First-principles data

RuFeIr6 [P4/mmm], Os substituting for Ru, 1 in 4 | r²SCAN | substitution energy 0.08 eV